DFT results

Compound & Symmetry & System & Method & Electron work function [eV] \\
\hline
(001) monoclinic Re2 Ta1 Ti6 surface & C2/m & - & r2SCAN meta-GGA & 3.57 \\
(42$\bar{1}$) monoclinic Ag3 Bi1 Se4 surface & C2/m & - & r2SCAN meta-GGA & 5.00 \\
(211) cubic La2 O7 Pd2 surface & Fd$\bar{3}$m & - & r2SCAN meta-GGA & 4.96 \\
(332) tetragonal Cu1 Si1 Zr4 surface & P4/mcc & - & r2SCAN meta-GGA & 3.88 \\
(116) tetragonal Fe1 Mo1 Ta4 surface & P4/mmm & - & r2SCAN meta-GGA & 3.90 \\
(010) monoclinic Au1 Cu1 Te4 surface & P2/c & - & r2SCAN+rVV10 & 4.66 \\
Ti4SiBi2 & I4/mcm & (110) surface & r2SCAN meta-GGA & 4.71 \\
(021) orthorhombic Al2 Au1 Tm1 surface & Cmcm & - & r2SCAN meta-GGA & 3.58 \\